First-principles data

[GGA-PBE] wurtzite ZnO, neutral native O interstitial, in the zinc-rich limit, using a cell of 36 atoms: formation energy = 4.7 eV
[MACE-MPA-0 (machine-learned potential)] orthorhombic Sr2HfZrO6 in Pmna, No. 53: formation energy = -3.5 eV/atom
[GGA-PBEsol] rhombohedral Ba2N (11-20) in R-3m, No. 166, film 8.1 angstroms in thickness: surface energy = 0.5 J/m2
[GGA-PBEsol] PtNiGeSi in Pmc21 (remark: without LO-TO splitting): highest zone-center phonon frequency = 391 cm-1
[rSCAN] trigonal H2CdO2 in P-3m1, No. 164, neutral O vacancy defect, biaxially strained by -1.6% in the (0001) plane (ordered-cell indices), supercell of 45 atoms, chemical potentials of the pure elements (remark: doubtful: it includes the strain energy of another functional's geometry): formation energy = 3.5 eV
[LDA] L11 PdPt in R-3m: lattice constant a = 2.733 Å, lattice constant c = 13.44 Å
[PW91] InAlP2 in P-4m2, Ga substituting for Al, 1 in 8 (remark: doubtful: it includes the strain energy of another functional's geometry): substitution energy = 0.6 eV
[r²SCAN] monoclinic LaYTa2O8 in C2, No. 5, neutral Y on the Ta site (site 1 of 2), supercell of 24 atoms: mean outward shift of the defect site's first shell of neighbours = 0.270 Å, largest shift of a host atom = 0.345 Å
[revPBE] BiSb in R3m, (11-20) surface, 11.2 Å film: electron affinity = 4.2 eV
[HSE06] monoclinic ZrSn3Se7S in Cm, No. 8 (remark: doubtful: it includes the strain energy of another functional's geometry): energy of mixing from ZrSn3Se8 and ZrSn3S8 in the P-3m1 structure = -3.868 meV/atom
[EAM (force field)] Ti2AgCu in P4mm (remark: doubtful: it relaxed to a cell whose proportions differ from the given one's by over 8%): lowest optical phonon at the zone centre (negative if imaginary) = 128.8 cm⁻¹
[LDA] ZrSnS2Se2 in Pm: calculated gap between filled and empty levels = 0.000 eV
[LDA] zinc-blende AlAs (110), film 4.1 angstroms in thickness: ionization energy = 5.8 eV; vs lab value: AlAs (F-43m): ionisation energy 6 eV
[LDA] monoclinic CsH2PO4 in P2_1/m, No. 11, neutral Cs vacancy defect, supercell of 32 atoms: net spin moment of the cell = 1 μB, largest spin moment on one atom = 0.090 μB
[PET-OMat-S (machine-learned potential)] hexagonal ZrMoN2 (11-20) in P-6m2, No. 187, film 8.9 angstroms in thickness: surface energy = 1.1 J/m2
[GGA-PBEsol] ScInN2 in P4/mmm, (110) surface, 9.1 Å film: electron affinity = 3.8 eV